DFT results

formula; symmetry; case; functional; remark; result
Cd₆S₂Se₃Te; P31m, no. 157; -1.2% uniaxial strain along [0001]; MACE-MPA-0 (machine-learned potential); -; "energy relative to the unstrained cell 0.750 meV/atom; uniaxial stress, positive in tension -0.667 GPa"
CaMnBi2; P4/nmm; +4.5% shear strain between [110] and [001]; MACE-MPA-0 (machine-learned potential); not the ground state; "energy relative to the unstrained cell 3.453 meV/atom; shear stress 0.875 GPa"
In₂AlNSb₂; I4̄m2, no. 119; -2% biaxial strain in the (001) plane; LAK; doubtful; energy relative to the unstrained cell 6.273 meV/atom
ZrRuC; P6̄2m, no. 189; -2.4% biaxial strain in the (11-20) plane; PET-OMat-S (machine-learned potential); -; "energy relative to the unstrained cell 22.35 meV/atom; mean in-plane stress, positive in tension -11.71 GPa"
TaMoAs₂I₂; Cm, no. 8; -1% uniaxial strain along [010]; PBE+D3(BJ); -; "energy relative to the unstrained cell 1.042 meV/atom; uniaxial stress, positive in tension -1.414 GPa"
iron(III) oxide (Fe₂O₃); R3̄c, no. 167; +1.6% biaxial strain in the (0001) plane, other dimensions held; PET-OMat-S (machine-learned potential); -; "energy relative to the unstrained cell 7.649 meV/atom; mean in-plane stress, positive in tension 7.023 GPa"
Hf5ZrN6; P2/m; +2% biaxial strain in the (001) plane; DFT-r2SCAN; doubtful; energy relative to the unstrained cell 13.91 meV/atom
GaAlNP; Pmm2, no. 25; -2% biaxial strain in the (001) plane; SevenNet-l3i5 (machine-learned potential); -; "energy relative to the unstrained cell 3.612 meV/atom; mean in-plane stress, positive in tension -1.939 GPa"
GaAl₂P₂As; Imm2, no. 44; +3% shear strain between [001] and [100]; DFT-PBEsol; -; "energy relative to the unstrained cell 3.461 meV/atom; shear stress 1.748 GPa"
GaAlO₃; Cm, no. 8; -3% biaxial strain in the (010) plane; DFT-PBE; -; "energy relative to the unstrained cell 23.13 meV/atom; mean in-plane stress, positive in tension -11.98 GPa"
YInGa4Al2N8; Pm; +2.4% uniaxial strain along [100], other dimensions held; PET-MAD-S 1.6 (machine-learned potential); -; "energy relative to the unstrained cell 6.300 meV/atom; uniaxial stress, positive in tension 6.752 GPa"
Be₁₂Ta; I4/mmm, no. 139; +4.5% biaxial strain in the (100) plane, other dimensions held; DFT-PBEsol; doubtful; energy relative to the unstrained cell 36.52 meV/atom
WMoSe4; P-6m2; +2.25% biaxial strain in the (0001) plane; rev-vdW-DF2; -; "energy relative to the unstrained cell 13.63 meV/atom; mean in-plane stress, positive in tension 4.473 GPa"
NiPtAg₆Cu₈; Pm, no. 6; +1.2% biaxial strain in the (010) plane; DFT-PBEsol; doubtful; energy relative to the unstrained cell 2.808 meV/atom
ordered AlAs₀.₈Sb₀.₂; I4̄m2, no. 119; +1% biaxial strain in the (001) plane; PET-MAD-S 1.6 (machine-learned potential); -; "energy relative to the unstrained cell 1.440 meV/atom; mean in-plane stress, positive in tension 0.949 GPa"
Si4Ge3Sn; Pm; -2% biaxial strain in the (001) plane; PET-OMat-S (machine-learned potential); -; "energy relative to the unstrained cell 9.016 meV/atom; mean in-plane stress, positive in tension -3.159 GPa"
ordered Zr₀.₅Ti₀.₅O₂; Cmmm, no. 65; -1.5% uniaxial strain along [001]; rigid-ion Morse (force field); -; "energy relative to the unstrained cell 2.844 meV/atom; uniaxial stress, positive in tension -5.243 GPa"
calcite-type ferrous carbonate; -; -2% biaxial strain in the (11-20) plane; SevenNet-0 (machine-learned potential); -; "energy relative to the unstrained cell 3.692 meV/atom; mean in-plane stress, positive in tension -3.019 GPa"
Zn₂Sn₃O₈; P6₃mc, no. 186; -3% biaxial strain in the (0001) plane, other dimensions held; SevenNet-0 (machine-learned potential); -; "energy relative to the unstrained cell 27.87 meV/atom; mean in-plane stress, positive in tension -12.55 GPa"
Pd₇Se₂; P2₁/c, no. 14; -1.2% biaxial strain in the (010) plane; PET-OMat-S (machine-learned potential); -; "energy relative to the unstrained cell 1.710 meV/atom; mean in-plane stress, positive in tension -1.447 GPa"
BaCd₂CSe; P3m1, no. 156; -1% biaxial strain in the (0001) plane; DFT-PBEsol; -; "energy relative to the unstrained cell 1.601 meV/atom; mean in-plane stress, positive in tension -1.066 GPa"
boron nitride (BN); -; sheet, +1% biaxial strain in its plane; rev-vdW-DF2; -; "energy relative to the unstrained cell 5.680 meV/atom; mean in-plane stress, positive in tension 3.393 N/m"
KTaO3; Pm-3m; +0.8% biaxial strain in the (111) plane; DFT-PBEsol; -; "energy relative to the unstrained cell 1.807 meV/atom; mean in-plane stress, positive in tension 2.845 GPa"
ordered ZnS₀.₅Te₀.₅; P4̄m2, no. 115; -1% biaxial strain in the (001) plane; PET-OMAD-S (machine-learned potential); -; "energy relative to the unstrained cell 1.329 meV/atom; mean in-plane stress, positive in tension -0.889 GPa"